Computed values

When monoclinic GaCd₂F₇ in P2₁/c is calculated with r2SCAN meta-GGA, the bulk modulus B is 72 GPa. We ran isotropic Eliashberg theory in r²SCAN on tetragonal Pt₂PmB₂C in I4/mmm and found that its isotropic Eliashberg T_c is 14.4 K.